Computed values

HfN₄Ti₃ (Pmmm); LDA (VWN); density of states within about 0.2 eV of the Fermi level 0.391 states/eV per atom
CGeNbZr (P3̄m1); LDA; density of states within about 0.2 eV of the Fermi level 0.369 states/eV per atom